r2SCAN meta-GGA run on low-density a-InGaZnO4 (ρ = 4.75 g/cm³), Zn atom (neighbours O at 1.92, 1.97, 2.00 and 2.00 Å; nearest metal Zn at 3.17 Å; 3.14 Å from the defect) at an O vacancy holding one H (charge 0; as H on metal; the missing O was bonded to 2 In and 1 Ga; nearest metals Ga at 1.8 Å, In at 2.0 Å, In at 3.0 Å, Zn at 3.1 Å and In at 3.8 Å) (remark: not checked against measurements; a learned potential made the glass; the isotropic part lacks core polarization; this form is never the stable one in HSE06) finished: isotropic ⁶⁷Zn hyperfine coupling constant = 6.8 MHz, zinc-67 principal hyperfine parameter A of smallest magnitude = 5.4 MHz, principal value of A(⁶⁷Zn) with the second-largest magnitude = 6.4 MHz, zinc-67 principal hyperfine parameter A of largest magnitude = 8.5 MHz
r2SCAN + T-matrix and Boltzmann transport run on GaN (gallium(III) nitride), beryllium substitutional on gallium, charge state -1, free-carrier scattering neglected, defect concentration 1 × 10²⁰ cm⁻³, directionally averaged (remark: this method missed its lab check on dopants that give free carriers; the defect's scattering is probably a little low) finished: lattice thermal conductivity at 300 K with defect scattering from force-constant changes only = 171 W/(m·K)
scalar-relativistic r2SCAN run on isolated neutral Mo–Pb atom pair, lowest state found, V(r)/(Z_1Z_2e²/4πε_0r) (remark: not checked against measurements; lacks spin-orbit coupling, which matters here) finished: ratio of the interatomic potential to the unscreened nuclear Coulomb repulsion at 1.8 Å = 0.000377, ratio of the interatomic potential to the unscreened nuclear Coulomb repulsion at 2 Å = 0.000135, ratio of the interatomic potential to the unscreened nuclear Coulomb repulsion at 2.2 Å = 1.6e-05, ratio of the interatomic potential to the unscreened nuclear Coulomb repulsion at 2.4 Å = -3.64e-05, ratio of the interatomic potential to the unscreened nuclear Coulomb repulsion at 2.6 Å = -6.51e-05
ωB97M-V//r2SCAN+rVV10 run on Sn(NMe2)4 adsorbed on hydroxylated monoclinic HfO2(-111), with 2.3 terminal OH and 2.3 bridging OH per nm², adsorbed as the whole molecule, 0.76 per square nanometre (remark: not checked against measurements; at best metastable, as a reacted form is lower in r2SCAN+rVV10) finished: binding energy to the surface (negative if bound) = -2.50 eV
DFT-LDA run on wurtzite GaN containing 8.33 at.% boron relative to total cations, (0001) monodomain film, in-plane biaxial strain +1%, a single quasi-random Ga44B4N48 configuration (remark: not checked against measurements) finished: e33 piezoelectric coefficient = 0.83 C/m2, e31 piezoelectric coefficient = -0.33 C/m2, e15 piezoelectric coefficient = -0.23 C/m2, e31,f = -0.54 C/m2
ωB97M-V//ωB97X-D3(BJ) run on gaseous TaCl2(OiPr), name: dichloro(isopropoxo)tantalum (remark: not checked against measurements; spin-contaminated) finished: adiabatic ionisation potential (AIP) = 6.81 eV
HSE06 on r2SCAN+rVV10 geometries run on polar orthorhombic (Pca21) Hf0.5Zr0.5O2 with Y on 6.25% of the cation sites and compensating vacancies on 1.56% of the O sites, (001) film at +1% biaxial strain, one quasi-random Hf15Zr15Y2O63 cell, uniform polarization reversal through the tetragonal structure (remark: the tetragonal structure is no minimum here, so the path may pass by others) finished: calculated band-gap energy (at the transition state) = 5.24 eV
r2SCAN+rVV10 run on substrate-free alpha-Al2O3 film (R-3c corundum) with (01-12) orientation and 8 layers of cations, HF adsorbed on both surfaces at 1 per 24 Å² each, indexed to lattice parameters 4.8, 4.8 and 13.0 Å (remark: not checked against measurements) finished: in-plane surface stress τ in the direction of the 4.75 Å cell vector (positive in tension) = 1.43 N/m, surface stress perpendicular to the 4.75 Å cell edge (tensile positive) = 1.53 N/m, magnitude of the surface stress f_xy (x along the 4.75 Å cell edge) = 0.00 N/m
RPBE + transition-state theory with r2SCAN vibrations run on the Al adatom on Al-terminated D023 Al3Zr(001), ideal cut, lowest-energy termination (remark: the same calculation in r2SCAN missed its lab check on pure metals' adatoms; this ideal face wouldn't be stable in equilibrium) finished: log10[D_defect (cm²/s)] at T = 300 °C = -6.8
transition-state theory on CCSD(T)//PBE0-D3(BJ) run on gas-phase reaction ZrEt(NMe2)3 → ZrH(NMe2)3 + C2H4 (remark: not checked against measurements) finished: log10(k∞/s⁻¹) at 200 °C = -2.8, log10(k∞/s⁻¹) at 300 °C = -0.1, log10(k∞/s⁻¹) at 400 °C = 1.9
PBEsol on HSE06 geometries run on rutile titania (P4_2/mnm, #136), iron substitutional on titanium, charge +1, spin 3/2, about C2v symmetry, nucleus: Ti with 6 O at 1.92 to 2.02 Å, 2.94 Å from the atom with the most spin, mean of 2 alike (remark: not checked against measurements; this charge is never the stable one; the ground state is unsure) finished: e²qQ/h of ⁴⁷Ti = -16.6 MHz
r2SCAN+rVV10 run on low-k organosilicate glass (SiCOH) with a 2:3 CH3:Si ratio (Si27C18O45H54 supercell), one He atom, lowest-energy interstitial site of one cell, centre 2.83 Å from the nearest pristine host atom, shortest contact with the host He···H 2.83 Å, static configuration (remark: the glass is a bond-switching model) finished: Bader effective charge of helium = -0.01 e, largest atomic displacement u_max (glass atoms only) = 0.03 Å, ΔE_strain of the amorphous host = 0.00 eV
DD-PBE0 run on H_i defect in amorphous In-Zn oxide, cation ratio In:Zn = 1:2, E_F at CBM, ½H2 as reference state, 156-atom structure no. 7 (remark: a learned potential made the glass; not checked against measurements; corrected for the glass's own relaxation) finished: lowest defect formation energy over all sites, charge state +1 = -0.95 eV
r2SCAN meta-GGA run on amorphous InGaZnO_x (In/Ga/Zn molar ratio 2/1/1), O atom (of a hydroxyl; neighbours Zn at 1.98 Å (which has 5 O), In at 2.06 Å (5 O); H at 0.985 Å; 0.98 Å from the defect) at interstitial H (charge +1; as a hydroxyl; nearest metals Zn at 2.5 Å, In at 2.5 Å, In at 2.6 Å, Ga at 2.7 Å and In at 3.1 Å) (remark: such values missed their lab check; a learned potential made the glass; the sign means little, as η is near 1) finished: NQCC C_Q for ¹⁷O = 5.47 MHz, η (EFG) = 0.84
r2SCAN with HSE06 band edges run on α-silicon nitride, interstitial manganese atom, under the most favourable growth conditions for the dopant, Δμ_Mn = -0.26 eV relative to the elemental phase (remark: a lower state may be missing; not checked against measurements) finished: formation energy E_f of the defect with charge +2 for a Fermi level at the top of the valence band = -3.17 eV, formation energy E_f of the defect with charge +1 for a Fermi level at the top of the valence band = 0.20 eV, formation energy E_f of the defect with charge 0 for a Fermi level at the top of the valence band = 4.68 eV, formation energy E_f of the defect with charge -1 for a Fermi level at the top of the valence band = 10.04 eV, formation energy E_f of the defect with charge -2 for a Fermi level at the top of the valence band = 15.48 eV, formation energy (E_F = E_g/2) = 2.97 eV
r2SCAN+rVV10 with PBEsol's Born charges and ε∞ run on anatase TiO2 with 1 Ba for Ti and 1 O vacancy in 12 formula units, lowest arrangement found, stress-free, space group P1, the ideal anatase cell's axes a ≤ b, single domain at 0 K and fixed strain (remark: this method missed its lab check; the anatase cell is partly reconstructed) finished: ⟨ε_s⟩ = 38.0, static dielectric constant along a = 41.6, b-axis static k value = 44.9, c-axis static dielectric constant = 27.6